Crystal, Space group, Theory, Result
Li2GeSiS4, "Pmn2_1, No. 31", r2SCAN shifted to the HSE06 gap, "calculated blueshift of the absorption onset from the bandgap 0.39 eV; direct optical absorption onset E_onset at 10 μm⁻¹ 2.98 eV; α at 589 nm (direct transitions only) 0.00 per μm; ideal solar cell efficiency η (thickness L = 0.5 μm, direct absorption) 5.2 %"
Ba2CeThN4, "P2/m, No. 10", r2SCAN shifted to the HSE06 gap, "calculated blueshift of the absorption onset from the bandgap 0.35 eV; direct optical absorption onset E_onset at 10 μm⁻¹ 1.89 eV; α at 589 nm (direct transitions only) 12 per μm; ideal solar cell efficiency η (thickness L = 0.5 μm, direct absorption) 23.3 %"
YFe2O4, "P-1, No. 2", r2SCAN+U shifted to the HSE06 gap, "calculated blueshift of the absorption onset from the bandgap 0.00 eV; direct optical absorption onset E_onset at 10 μm⁻¹ 2.22 eV; α at 589 nm (direct transitions only) 6.0 per μm; ideal solar cell efficiency η (thickness L = 0.5 μm, direct absorption) 22.2 %"
Sr3AcSb2N, "Immm, No. 71", r2SCAN+rVV10 shifted to the HSE06 gap, "calculated blueshift of the absorption onset from the bandgap 0.64 eV; direct optical absorption onset E_onset at 10 μm⁻¹ 2.30 eV; α at 589 nm (direct transitions only) 7.2 per μm; ideal solar cell efficiency η (thickness L = 0.5 μm, direct absorption) 16.1 %"
TiV3(PO4)6, R3, r2SCAN+U shifted to the HSE06 gap, "calculated blueshift of the absorption onset from the bandgap 0.01 eV; direct optical absorption onset E_onset at 10 μm⁻¹ 3.29 eV; α at 589 nm (direct transitions only) 5.9 per μm; ideal solar cell efficiency η (thickness L = 0.5 μm, direct absorption) 14.1 %"
RbMn3O6, "C2/m, No. 12", r2SCAN+U shifted to the HSE06 gap, "calculated blueshift of the absorption onset from the bandgap 0.12 eV; direct optical absorption onset E_onset at 10 μm⁻¹ 4.36 eV; α at 589 nm (direct transitions only) 0.00 per μm; ideal solar cell efficiency η (thickness L = 0.5 μm, direct absorption) 4.0 %"
Cu2CdGeSe3S, "Cm, No. 8", r2SCAN shifted to the HSE06 gap, "calculated blueshift of the absorption onset from the bandgap 0.03 eV; direct optical absorption onset E_onset at 10 μm⁻¹ 2.00 eV; α at 589 nm (direct transitions only) 12 per μm; ideal solar cell efficiency η (thickness L = 0.5 μm, direct absorption) 30.5 %"
SrPt4As6, "C2/c, No. 15", r2SCAN shifted to the HSE06 gap, "calculated blueshift of the absorption onset from the bandgap 0.33 eV; direct optical absorption onset E_onset at 10 μm⁻¹ 1.37 eV; α at 589 nm (direct transitions only) 33 per μm; ideal solar cell efficiency η (thickness L = 0.5 μm, direct absorption) 9.6 %"
Ba4SiSb4, "P4_2/nmc, No. 137", r2SCAN+rVV10 shifted to the HSE06 gap, "calculated blueshift of the absorption onset from the bandgap 0.52 eV; direct optical absorption onset E_onset at 10 μm⁻¹ 1.50 eV; α at 589 nm (direct transitions only) 21 per μm; ideal solar cell efficiency η (thickness L = 0.5 μm, direct absorption) 10.9 %"
ordered Ba3Sb0.5P1.5, "P2_1/m, No. 11", r2SCAN+rVV10 shifted to the HSE06 gap, "calculated blueshift of the absorption onset from the bandgap 0.05 eV; direct optical absorption onset E_onset at 10 μm⁻¹ 2.12 eV; α at 589 nm (direct transitions only) 9.9 per μm; ideal solar cell efficiency η (thickness L = 0.5 μm, direct absorption) 29.6 %"
Mg2GaSbN4, Pmn21, r2SCAN shifted to the HSE06 gap, "calculated blueshift of the absorption onset from the bandgap 0.04 eV; direct optical absorption onset E_onset at 10 μm⁻¹ 3.64 eV; α at 589 nm (direct transitions only) 0.00 per μm; ideal solar cell efficiency η (thickness L = 0.5 μm, direct absorption) 8.9 %"
AgBi2SbS5, "Cmc2_1, No. 36", r2SCAN+rVV10 shifted to the HSE06 gap, "calculated blueshift of the absorption onset from the bandgap 0.11 eV; direct optical absorption onset E_onset at 10 μm⁻¹ 2.20 eV; α at 589 nm (direct transitions only) 8.3 per μm; ideal solar cell efficiency η (thickness L = 0.5 μm, direct absorption) 28.3 %"
TlGa2UBr8, "P2/m, No. 10", r2SCAN+rVV10 shifted to the HSE06 gap, "calculated blueshift of the absorption onset from the bandgap 0.02 eV; direct optical absorption onset E_onset at 10 μm⁻¹ 1.11 eV; α at 589 nm (direct transitions only) 7.7 per μm; ideal solar cell efficiency η (thickness L = 0.5 μm, direct absorption) 26.1 %"
CaBeNbN3, "P2_1/m, No. 11", r2SCAN shifted to the HSE06 gap, "calculated blueshift of the absorption onset from the bandgap 0.27 eV; direct optical absorption onset E_onset at 10 μm⁻¹ 2.48 eV; α at 589 nm (direct transitions only) 1.5 per μm; ideal solar cell efficiency η (thickness L = 0.5 μm, direct absorption) 19.9 %"
AuAsAt, "P-1, No. 2", r2SCAN+rVV10 shifted to the HSE06 gap, "calculated blueshift of the absorption onset from the bandgap 0.37 eV; direct optical absorption onset E_onset at 10 μm⁻¹ 1.54 eV; α at 589 nm (direct transitions only) 28 per μm; ideal solar cell efficiency η (thickness L = 0.5 μm, direct absorption) 19.9 %"
LaNpO5, "C2/c, No. 15", r2SCAN shifted to the HSE06 gap + SOC, "calculated blueshift of the absorption onset from the bandgap 0.24 eV; direct optical absorption onset E_onset at 10 μm⁻¹ 3.94 eV; α at 589 nm (direct transitions only) 0.00 per μm; ideal solar cell efficiency η (thickness L = 0.5 μm, direct absorption) 5.4 %"
BiIn2Se4, I4/m, r2SCAN+rVV10 shifted to the HSE06 gap, "calculated blueshift of the absorption onset from the bandgap 0.21 eV; direct optical absorption onset E_onset at 10 μm⁻¹ 2.69 eV; α at 589 nm (direct transitions only) 2.2 per μm; ideal solar cell efficiency η (thickness L = 0.5 μm, direct absorption) 22.7 %"
RuBrCl5, "C2/c, No. 15", r2SCAN+rVV10 shifted to the HSE06 gap, "calculated blueshift of the absorption onset from the bandgap 0.02 eV; direct optical absorption onset E_onset at 10 μm⁻¹ 2.07 eV; ideal solar cell efficiency η (thickness L = 0.5 μm, direct absorption) 24.0 %"
RbBa2LaTe4, P2/m, r2SCAN+rVV10 shifted to the HSE06 gap, "calculated blueshift of the absorption onset from the bandgap 0.79 eV; direct optical absorption onset E_onset at 10 μm⁻¹ 2.58 eV; α at 589 nm (direct transitions only) 0.13 per μm; ideal solar cell efficiency η (thickness L = 0.5 μm, direct absorption) 11.2 %"
VTe4, "P4/mcc, No. 124", r2SCAN+rVV10 shifted to the HSE06 gap, "calculated blueshift of the absorption onset from the bandgap 0.40 eV; direct optical absorption onset E_onset at 10 μm⁻¹ 0.65 eV; α at 589 nm (direct transitions only) 59 per μm; ideal solar cell efficiency η (thickness L = 0.5 μm, direct absorption) 2.3 %"
CaAcPS, "R3m, No. 160", r2SCAN+rVV10 shifted to the HSE06 gap, "calculated blueshift of the absorption onset from the bandgap 0.31 eV; direct optical absorption onset E_onset at 10 μm⁻¹ 2.15 eV; α at 589 nm (direct transitions only) 7.5 per μm; ideal solar cell efficiency η (thickness L = 0.5 μm, direct absorption) 20.1 %"
WMo3Se2S6, "P-6m2, No. 187", r2SCAN+rVV10 shifted to the HSE06 gap, "calculated blueshift of the absorption onset from the bandgap 0.84 eV; direct optical absorption onset E_onset at 10 μm⁻¹ 2.02 eV; α at 589 nm (direct transitions only) 11 per μm; ideal solar cell efficiency η (thickness L = 0.5 μm, direct absorption) 12.6 %"
HgHfSe2, "R-3m, No. 166", r2SCAN+rVV10 shifted to the HSE06 gap, "calculated blueshift of the absorption onset from the bandgap 0.02 eV; direct optical absorption onset E_onset at 10 μm⁻¹ 1.90 eV; α at 589 nm (direct transitions only) 18 per μm; ideal solar cell efficiency η (thickness L = 0.5 μm, direct absorption) 25.0 %"
RbEuSb, "P4/nmm, No. 129", r2SCAN+rVV10 shifted to the HSE06 gap, "calculated blueshift of the absorption onset from the bandgap 0.02 eV; direct optical absorption onset E_onset at 10 μm⁻¹ 1.75 eV; α at 589 nm (direct transitions only) 13 per μm; ideal solar cell efficiency η (thickness L = 0.5 μm, direct absorption) 29.9 %"
PbPdBr6, "C2/c, No. 15", r2SCAN+rVV10 shifted to the HSE06 gap, "calculated blueshift of the absorption onset from the bandgap 0.06 eV; direct optical absorption onset E_onset at 10 μm⁻¹ 1.97 eV; α at 589 nm (direct transitions only) 24 per μm; ideal solar cell efficiency η (thickness L = 0.5 μm, direct absorption) 27.0 %"
BiAsTe3, "P2_1/m, No. 11", r2SCAN+rVV10 shifted to the HSE06 gap, "calculated blueshift of the absorption onset from the bandgap 0.30 eV; direct optical absorption onset E_onset at 10 μm⁻¹ 1.29 eV; α at 589 nm (direct transitions only) 68 per μm; ideal solar cell efficiency η (thickness L = 0.5 μm, direct absorption) 22.3 %"
AgPdP2O7, C2, r2SCAN shifted to the HSE06 gap, "calculated blueshift of the absorption onset from the bandgap 0.04 eV; direct optical absorption onset E_onset at 10 μm⁻¹ 0.91 eV; α at 589 nm (direct transitions only) 19 per μm; ideal solar cell efficiency η (thickness L = 0.5 μm, direct absorption) 27.6 %"
Sr2PbUS6, "R3, No. 146", r2SCAN+rVV10 shifted to the HSE06 gap, "calculated blueshift of the absorption onset from the bandgap 0.48 eV; direct optical absorption onset E_onset at 10 μm⁻¹ 2.31 eV; α at 589 nm (direct transitions only) 3.7 per μm; ideal solar cell efficiency η (thickness L = 0.5 μm, direct absorption) 17.2 %"
HfZr2Ni4Bi2Sb2, "I-42m, No. 121", r2SCAN shifted to the HSE06 gap, "calculated blueshift of the absorption onset from the bandgap 0.86 eV; direct optical absorption onset E_onset at 10 μm⁻¹ 1.69 eV; α at 589 nm (direct transitions only) 50 per μm; ideal solar cell efficiency η (thickness L = 0.5 μm, direct absorption) 7.5 %"
Ag2MgTiS4, "I-4, No. 82", r2SCAN shifted to the HSE06 gap, "calculated blueshift of the absorption onset from the bandgap 0.39 eV; direct optical absorption onset E_onset at 10 μm⁻¹ 2.89 eV; α at 589 nm (direct transitions only) 0.00 per μm; ideal solar cell efficiency η (thickness L = 0.5 μm, direct absorption) 6.2 %"
La2MgMoO6, "P-1, No. 2", r2SCAN+U shifted to the HSE06 gap, "calculated blueshift of the absorption onset from the bandgap 0.36 eV; direct optical absorption onset E_onset at 10 μm⁻¹ 3.58 eV; α at 589 nm (direct transitions only) 0.92 per μm; ideal solar cell efficiency η (thickness L = 0.5 μm, direct absorption) 7.8 %"
Sr2Zn2Sb2O, "P6_3/mmc, No. 194", r2SCAN shifted to the HSE06 gap, "calculated blueshift of the absorption onset from the bandgap 0.63 eV; direct optical absorption onset E_onset at 10 μm⁻¹ 2.56 eV; α at 589 nm (direct transitions only) 3.3 per μm; ideal solar cell efficiency η (thickness L = 0.5 μm, direct absorption) 15.5 %"